Calculated properties

We ran ωB97M-V/SMD//B3LYP-D4 on the hydrolysis of the Si-Si bond in Si(SiH<sub>3</sub>)(OH)<sub>2</sub>-SiH<sub>3</sub> (a cluster model of silicon) in aqueous solution (4 additional explicit water molecules, pure water, direct pathway without an adduct) (remark: this method missed its lab check) and found that its largest free energy barrier at 25 °C measured from the reactants or any preceding minimum is 88.2 kJ mol⁻¹ and its log10 k (Eyring, per bond, k in s⁻¹, 25 °C, pure water) is -2.7.

When the aqueous cleavage of the Ge-O bond of Ge(GeH3)(OH)2-OGeH3 (a cluster model of germanium's native oxide) by HCl (3 further explicit waters, etchant at 1 mol/L, its parts already together, associative path) is calculated with ωB97M-V/C-PCM//B3LYP-D4 (remark: this method missed its lab check), the largest free energy barrier at 25 °C measured from the reactants or any preceding minimum is 13.6 kJ mol⁻¹ and the log10(k<sub>Eyring</sub>/s⁻¹) per bond at 25 °C with 1 mol/L pre-associated etchant is 10.4.

When the aqueous cleavage of the Si-N bond of Si(OH)3-NHSiH3 (a cluster model of silicon nitride) by OH⁻ (4 further explicit waters, etchant at 1 mol/L, associative path) is calculated with LC-ωPBE-D3(BJ)/SMD//B3LYP-D4 (remark: this method missed its lab check; ωB97M-V's Si-N barriers are far below those from measured etch rates), the largest free energy barrier at 25 °C measured from the reactants or any preceding minimum is 61.5 kJ mol⁻¹ and the common logarithm of the transition-state theory (TST) rate per bond per second in 1 molar etchant at 25 °C is 2.0.

When the aqueous cleavage of the Si-N bond of Si(OH)3-NHSiH3 (a cluster model of silicon nitride) by F⁻ (2 further explicit waters, etchant at 1 mol/L, associative path) is calculated with LC-ωPBE-D3(BJ)/SMD//B3LYP-D4 (remark: this method missed its lab check; ωB97M-V's Si-N barriers are far below those from measured etch rates), the largest free energy barrier at 25 °C measured from the reactants or any preceding minimum is 55.2 kJ mol⁻¹ and the common logarithm of the transition-state theory (TST) rate per bond per second in 1 molar etchant at 25 °C is 3.1.

We ran ωB97M-V/SMD//B3LYP-D4 on the aqueous-phase peracetic acid oxidation of the Si-Ge bond in a SiF<sub>3</sub>-Ge(GeH<sub>3</sub>)<sub>3</sub> cluster representing SiGe (extra explicit H2O: 3, etchant: 1 mol/L, path: alternative to lowest found, mechanism: multistep oxidation) (remark: this method missed its lab check; ωB97M-V's barriers for Ge and SiGe are far above those from measured etch rates) and found that its largest free energy barrier at 25 °C measured from the reactants or any preceding minimum is 55.2 kJ mol⁻¹.

When the acidic hydrolysis of Si(SiH<sub>3</sub>)<sub>3</sub>–Br (a cluster model for Si after halogen-based etching) at its Si–Br bond by H<sub>3</sub>O⁺ in water (extra explicit waters: 2, etchant: 1 M, mechanism: associative) is calculated with PBE0-D3(BJ)/SMD//B3LYP-D4 (remark: this method missed its lab check; rough, as its top isn't a saddle; probably too high, as the hydronium must stay beside the bond), the largest free energy barrier at 25 °C measured from the reactants or any preceding minimum is 81.9 kJ mol⁻¹ and the common logarithm of the transition-state theory (TST) rate per bond per second in 1 molar etchant at 25 °C is -1.6.

When the aqueous cleavage of the Si-C bond of SiF<sub>3</sub>-C<sub>2</sub>H<sub>5</sub> (a cluster model of a low-k film, as made or after a plasma) by OH⁻ (extra explicit waters: 3, etchant: 1 M, mechanism: associative) is calculated with PBE0-D3(BJ)/SMD//B3LYP-D4 (remark: this method missed its lab check), the largest free energy barrier at 25 °C measured from the reactants or any preceding minimum is 137.5 kJ mol⁻¹ and the common logarithm of the transition-state theory (TST) rate per bond per second in 1 molar etchant at 25 °C is -11.3.

We ran ωB97M-V/C-PCM//B3LYP-D4 on Si–O bond cleavage in SiF<sub>3</sub>-OSiH<sub>3</sub> (a cluster model of SiO<sub>2</sub>) by HF<sub>2</sub>⁻ in aqueous solution (microsolvated with 1 extra H2O, 1 mol·L⁻¹ etchant, associative (via adduct)) (remark: this method missed its lab check; with so few waters the barrier may be far off) and found that its largest free energy barrier at 25 °C measured from the reactants or any preceding minimum is 32.2 kJ mol⁻¹ and its common logarithm of the transition-state theory (TST) rate per bond per second in 1 molar etchant at 25 °C is 7.2.